- gaseous Ge(dmae)2, name: bis(2-dimethylaminoethoxo)germanium: ωB97M-V without VV10//ωB97X-D3(BJ) (remark: not checked against measurements) mean electronic polarisability at zero frequency 23.8 Å3
- gaseous Hf(iPr)(NMe2)3, name: tris(dimethylamido)(isopropyl)hafnium: ωB97M-V without VV10//ωB97X-D3(BJ) (remark: not checked against measurements) mean electronic polarisability at zero frequency 27.7 Å3
- gaseous YCl3(py), name: trichloro(pyridine)yttrium: ωB97M-V without VV10//ωB97X-D3(BJ) (remark: not checked against measurements) mean electronic polarisability at zero frequency 21.1 Å3